a-InGaZnO4 cooled at a rate of 3 × 10¹² K/s, O atom (bonded to 2 In, 1 Ga and 1 Zn; 2.90 Å from the defect) at an O vacancy (charge +2; the missing O was bonded to 3 In and 1 Zn; nearest metals In at 2.2 Å, In at 2.3 Å, In at 2.6 Å, Zn at 2.7 Å and Ga at 3.1 Å) / LAK on r2SCAN geometries (remark: such values missed their lab check; a learned potential made the glass) / nuclear quadrupole coupling constant C_Q of ¹⁷O: 2.04 MHz
amorphous indium gallium zinc oxide with an atomic ratio of In:Ga:Zn = 2:1:1, O atom (bonded to 3 In and 1 Ga; 3.42 Å from the defect) at an O vacancy (charge 0; the missing O was bonded to 3 In; nearest metals In at 1.7 Å, In at 1.9 Å, In at 2.3 Å, In at 3.1 Å and Ga at 3.3 Å) / LAK on r2SCAN geometries (remark: such values missed their lab check; a learned potential made the glass) / nuclear quadrupole coupling constant C_Q of ¹⁷O: -1.46 MHz
amorphous indium gallium zinc oxide with an atomic ratio of In:Ga:Zn = 2:1:3, O atom (bonded to 3 Zn; 3.22 Å from the defect) at an O vacancy (charge 0; the missing O was bonded to 1 In, 1 Ga and 2 Zn; nearest metals Zn at 1.7 Å, In at 1.7 Å, Ga at 2.0 Å, Zn at 2.4 Å and Zn at 3.5 Å) / r2SCAN meta-GGA (remark: such values missed their lab check; a learned potential made the glass; it may ionize in a larger cell; includes a lasting rearrangement of the glass) / nuclear quadrupole coupling constant C_Q of ¹⁷O: 3.06 MHz / EFG tensor asymmetry: 0.80
amorphous indium gallium zinc oxide with an atomic ratio of In:Ga:Zn = 3:1:1, O atom (bonded to 3 In and 1 Ga; 3.12 Å from the defect) at interstitial H (charge -1; as a hydroxyl; nearest metals In at 2.7 Å, In at 2.7 Å, In at 2.9 Å, In at 3.0 Å and Ga at 3.0 Å) / r2SCAN meta-GGA (remark: such values missed their lab check; a learned potential made the glass; metals trap two of the electrons, and in HSE06 such forms are almost never as stable as charge +1; the sign means little, as η is near 1) / nuclear quadrupole coupling constant C_Q of ¹⁷O: -1.42 MHz / EFG tensor asymmetry: 0.94
amorphous In-Ga-Zn oxide (In:Ga:Zn = 1:2:1), O atom (bonded to 1 In, 2 Ga and 1 Zn; 3.74 Å from the defect) at interstitial H (charge +1; as a hydroxyl; nearest metals Zn at 2.5 Å, Zn at 2.5 Å, Zn at 2.5 Å, Ga at 3.2 Å and Ga at 3.2 Å) / HSE06 on r2SCAN geometries (remark: such values missed their lab check; a learned potential made the glass) / nuclear quadrupole coupling constant C_Q of ¹⁷O: 1.22 MHz
amorphous indium gallium zinc oxide with an atomic ratio of In:Ga:Zn = 4:1:1, O atom (bonded to 3 In and 1 Ga; 2.64 Å from the defect) at interstitial H (charge -1; as a hydroxyl; nearest metals Zn at 2.3 Å, Ga at 2.5 Å, In at 2.5 Å, Zn at 2.7 Å and Ga at 2.8 Å) / HSE06 on r2SCAN geometries (remark: such values missed their lab check; a learned potential made the glass; it may ionize in a larger cell; metals trap two of the electrons, and in HSE06 such forms are almost never as stable as charge +1) / nuclear quadrupole coupling constant C_Q of ¹⁷O: -2.88 MHz
amorphous indium gallium zinc oxide with an atomic ratio of In:Ga:Zn = 3:1:2, O atom (bonded to 2 In and 1 Ga; 2.95 Å from the defect) at interstitial H (charge -1; as H on metal; nearest metals In at 1.7 Å, Ga at 2.9 Å, In at 3.0 Å, In at 3.4 Å and In at 3.4 Å) / HSE06 on r2SCAN geometries (remark: such values missed their lab check; a learned potential made the glass; usually not the lowest form at this charge) / nuclear quadrupole coupling constant C_Q of ¹⁷O: 5.75 MHz
amorphous indium gallium zinc oxide with an atomic ratio of In:Ga:Zn = 4:2:3, O atom (bonded to 4 In; 3.83 Å from the defect) at an O vacancy holding two H (charge 0; as two H on metals; the missing O was bonded to 3 In and 1 Zn; nearest metals Zn at 2.1 Å, In at 2.2 Å, In at 2.3 Å, In at 2.5 Å and Zn at 3.1 Å) / r2SCAN meta-GGA (remark: such values missed their lab check; a learned potential made the glass) / nuclear quadrupole coupling constant C_Q of ¹⁷O: -3.27 MHz / EFG tensor asymmetry: 0.32
amorphous indium gallium zinc oxide with an atomic ratio of In:Ga:Zn = 5:1:6, O atom (bonded to 3 In; 3.48 Å from the defect) at interstitial H (charge +1; as a hydroxyl; nearest metals Zn at 2.4 Å, Zn at 2.4 Å, In at 2.5 Å, Zn at 2.8 Å and In at 2.9 Å) / r2SCAN meta-GGA (remark: such values missed their lab check; a learned potential made the glass) / nuclear quadrupole coupling constant C_Q of ¹⁷O: 3.18 MHz / EFG tensor asymmetry: 0.32
amorphous In-Ga-Zn oxide (In:Ga:Zn = 1:3:6), O atom (bonded to 1 Ga and 3 Zn; 3.99 Å from the defect) at interstitial H (charge -1; as a hydroxyl; nearest metals Ga at 2.3 Å, Zn at 2.4 Å, Zn at 2.5 Å, Zn at 2.6 Å and Zn at 2.6 Å) / HSE06 on r2SCAN geometries (remark: such values missed their lab check; a learned potential made the glass; metals trap two of the electrons, and in HSE06 such forms are almost never as stable as charge +1; includes a lasting rearrangement of the glass) / nuclear quadrupole coupling constant C_Q of ¹⁷O: -2.28 MHz
amorphous indium gallium zinc oxide with an atomic ratio of In:Ga:Zn = 2:2:1, O atom (bonded to 2 In, 1 Ga and 1 Zn; 3.96 Å from the defect) at interstitial H (charge -1; as H on metal; nearest metals In at 1.7 Å, Ga at 2.5 Å, Ga at 2.6 Å, Zn at 3.2 Å and Ga at 3.3 Å) / r2SCAN meta-GGA (remark: such values missed their lab check; a learned potential made the glass; usually not the lowest form at this charge; includes a lasting rearrangement of the glass) / nuclear quadrupole coupling constant C_Q of ¹⁷O: -2.70 MHz / EFG tensor asymmetry: 0.63
amorphous indium gallium zinc oxide with an atomic ratio of In:Ga:Zn = 1:1:4, O atom (bonded to 3 Zn; 3.75 Å from the defect) at an O vacancy holding one H (charge +1; as H on metal; the missing O was bonded to 1 In, 1 Ga and 2 Zn; nearest metals Ga at 1.9 Å, Zn at 2.0 Å, In at 2.5 Å, Zn at 2.6 Å and Zn at 3.3 Å) / LAK on r2SCAN geometries (remark: such values missed their lab check; a learned potential made the glass) / nuclear quadrupole coupling constant C_Q of ¹⁷O: -3.41 MHz